Computed values

VNiF (R3m) (-0.75% biaxial strain in the (0001) plane) was studied in PBE, where its DOS within ~0.2 eV of EF equals 0.962 states/eV per atom, its mean Fermi velocity ⟨vF⟩ equals 2.620 10⁵ m/s, its ΔE vs. the undeformed cell equals 1.357 meV/atom and its mean biaxial stress (tension positive) equals -2.325 GPa.
TaZrCN (P3m1, #156) (+2.4% strain applied along the [1-100] axis) was studied in WC, where its DOS within ~0.2 eV of EF equals 0.719 states/eV per atom and its mean Fermi velocity ⟨vF⟩ equals 2.963 10⁵ m/s.
PtCu2Al (R-3m, #166) was studied in PBE, where its DOS within ~0.2 eV of EF equals 0.392 states/eV per atom, its mean Fermi velocity ⟨vF⟩ equals 6.322 10⁵ m/s, its free-carrier plasma energy averaged over all directions equals 6.606 eV, its free-carrier plasma energy in the ab plane equals 7.471 eV, its ħω_p,c equals 4.394 eV and its ρ × λ (directional average) equals 8.856 10⁻¹⁶ Ω m².
Within PBEsol, BiTaSe4 (Cmmm) is found to have a DOS within ~0.2 eV of EF of 0.228 states/eV per atom.